DFT results

substitutional Zn at the Ru site 0.2 Å below the Ru/Si-terminated (110) surface of CsCl-type RuSi by rev-vdW-DF2 (remark: this method missed its lab check on pure metals) -> reaction energy ΔE for host + Zn(s) → Zn-substituted host + Ru(s) 1.03 eV, energy of the impurity at this site relative to the same kind of site 4.2 Å deep (negative means more stable here) -1.73 eV
Mo in place of one Ir atom in the top plane of the stepped Ir(211) surface by rev-vdW-DF2 (remark: this method missed its lab check on pure metals) -> reaction energy ΔE for host + Mo(s) → Mo-substituted host + Ir(s) -0.57 eV, energy of the impurity at this site relative to the same kind of site 4.6 Å deep (negative means more stable here) 0.54 eV
one gallium atom incorporated on the aluminum sublattice of NiAl at 4.2 Å below the Al/Ni-terminated (110) face by BEEF-vdW on rescaled rev-vdW-DF2 geometries (remark: the same calculation in rev-vdW-DF2 missed its lab check on pure metals) -> energy change on replacing one aluminum atom with gallium drawn from gaseous GaH3 less 3/2 H2, the removed atom going to solid aluminum -0.75 eV
Mo in place of one Si atom 3.5 Å below the Ni-terminated δ-Ni2Si(100) surface, axes b < a < c by BEEF-vdW on rescaled rev-vdW-DF2 geometries (remark: the same calculation in rev-vdW-DF2 missed its lab check on pure metals; the clean slab may be magnetic; metastable, as a structure with a displaced host atom lies lower) -> reaction energy ΔE for host + Mo(s) → Mo-substituted host + Si(s) 2.75 eV
O substituting for one W atom at a depth of 3.1 Å in Si-terminated tetragonal WSi2(112), O displaced from the lattice site after relaxation by RPBE on rescaled rev-vdW-DF2 geometries (remark: the same calculation in rev-vdW-DF2 missed its lab check on pure metals) -> substitution energy ΔE_sub (O reservoir: H2O gas minus H2, W reservoir: solid W) 2.83 eV, energy of the impurity at this site relative to the same kind of site 5.1 Å deep (negative means more stable here) -0.78 eV
Ni in place of one Si atom 1.9 Å below the Si-terminated NbSi2(10-12) surface by rev-vdW-DF2 (remark: this method missed its lab check on pure metals) -> E_f(Ni_Si) referenced to solid Si and FM bulk Ni 1.02 eV, energy of the impurity at this site relative to the same kind of site 4.1 Å deep (negative means more stable here) -0.26 eV
Ru in place of one Ti atom 4.0 Å below the Al-terminated Al3Ti(110) surface by RPBE on rescaled rev-vdW-DF2 geometries (remark: the same calculation in rev-vdW-DF2 missed its lab check on pure metals) -> reaction energy ΔE for host + Ru(s) → Ru-substituted host + Ti(s) -0.17 eV
B in place of one Ti atom 1.3 Å below the Al-terminated γ-TiAl(110) surface, indices of the four-atom cell by RPBE on rescaled rev-vdW-DF2 geometries (remark: the same calculation in rev-vdW-DF2 missed its lab check on pure metals; metastable, as a structure with a displaced host atom lies lower) -> energy change on replacing one titanium atom with boron drawn from gaseous BH3 less 3/2 H2, the removed atom going to solid titanium 1.12 eV, energy of the impurity at this site relative to the same kind of site 4.2 Å deep (negative means more stable here) 0.18 eV
substitutional B at a top-layer Al site of the Al-terminated Al3Ta(110) surface by rev-vdW-DF2 (remark: this method missed its lab check on pure metals) -> energy change on replacing one aluminum atom with boron drawn from gaseous BH3 less 3/2 H2, the removed atom going to solid aluminum 0.32 eV, energy of the impurity at this site relative to the same kind of site 5.3 Å deep (negative means more stable here) -0.77 eV
Ge_Si in TaSi2(10-12) (Si termination, depth 0.4 Å) by rev-vdW-DF2 (remark: this method missed its lab check on pure metals) -> reaction energy ΔE for host + Ge(s) → Ge-substituted host + Si(s) -0.19 eV, energy of the impurity at this site relative to the same kind of site 4.2 Å deep (negative means more stable here) -0.65 eV
Cl_Ta defect 2.2 Å below the Ta(110) surface, Cl displaced from the lattice site after relaxation by RPBE on rescaled rev-vdW-DF2 geometries (remark: the same calculation in rev-vdW-DF2 missed its lab check on pure metals) -> Cl-for-Ta substitutional energy with μ(Cl) = E(HCl, gas) − ½E(H2, gas) and μ(Ta) = E(solid Ta) per atom 3.14 eV, energy of the impurity at this site relative to the same kind of site 4.6 Å deep (negative means more stable here) 0.27 eV
Pt in place of one Si atom 5.1 Å below the Si-terminated PtSi(011) surface, axes b < a < c by BEEF-vdW on rescaled rev-vdW-DF2 geometries (remark: the same calculation in rev-vdW-DF2 missed its lab check on pure metals) -> reaction energy ΔE for host + Pt(s) → Pt-substituted host + Si(s) 1.00 eV